Within r2SCAN, Sr2HfO4 [Pbam] (remark: without LO-TO splitting) is found to have a maximum zone-center phonon frequency (no LO-TO splitting) of 643 cm^-1. Within r2SCAN+D3(BJ)-ATM, MgZn4O5 [I-4] is found to have a ΔH_f of -1.88 eV per atom. RbNa2SbO4 [I-42m] (+1% biaxial strain in the (001) plane) was studied in HISS, where its calculated E_gap equals 5.33 eV. Sc2Se3 [R-3] was studied in r2SCAN0, where its calculated E_gap equals 2.78 eV. As measured, Sc2Se3 (Fddd) has a band gap of 2.13 eV. MgNb2Ni3 [P4/mmm] was studied in PET-OMat-S (machine-learned potential), where its C44 equals 88.71 GPa, its ν_VRH equals 0.322, its longitudinal sound speed in the polycrystalline material equals 5.313 km s⁻¹, its polycrystalline shear wave velocity equals 2.724 km s⁻¹ and its Debye temperature derived from elastic moduli equals 374.9 K. Ag6Au2Te3Se [R3] was studied in r2SCAN, where its volume equals 24.7 Å³/atom. ordered Mo0.75W0.25N2 [P-6m2] was studied in RPA@r2SCAN, where its enthalpy of mixing ΔH_mix from the P-6m2 end members MoN2 and WN2 equals -1.838 meV atom⁻¹. ordered Ta0.25Nb0.75Mo [Pmmm] was studied in PET-OMat-S (machine-learned potential) (remark: without LO-TO splitting), where its maximum zone-center phonon frequency (no LO-TO splitting) equals 247 cm^-1. Within PBEsol, HfZrC [Pmn21] (using the HfTiC cell parameters) is found to have a DOS near E_F (about ±0.2 eV) of 0.627 states/eV per atom and a direction-averaged ρλ of 10.86 10⁻¹⁶ Ω m². InAlPAs [R3m] ((0001) biaxial strain, ε = -1%) was studied in GFN1-xTB (tight binding), where its E_strained − E_unstrained equals 1.822 meV atom⁻¹ and its average in-plane normal stress (+ tensile, − compressive) equals -1.232 GPa. Within PBEsol, InGa5BP7 [R3m] is found to have a bulk modulus of 86 GPa. GeSn9 [R3m] was studied in SevenNet-l3i5 (machine-learned potential), where its minimum optical phonon frequency ω_min at the Γ point (imaginary modes negative) equals 17.31 cm^-1. Within MS-PBEl, Fe4HfSi3 [P4/mmm] ((001) biaxial strain, ε = -1%) is found to have a volume of 11.2 Å³/atom. MgCd2Hg2Te5 [I-4m2] was studied in vdW-DF3-opt2, where its volume equals 35.1 Å³/atom. Within HSE06, Cu3Au-type Pt3In ((111) biaxial strain, ε = -0.8%) is found to have a minimum optical phonon frequency ω_min at the Γ point (imaginary modes negative) of 105.2 cm^-1. Within WC, NbGa [Cmmm] (remark: without LO-TO splitting) is found to have a maximum zone-center phonon frequency (no LO-TO splitting) of 261 cm^-1.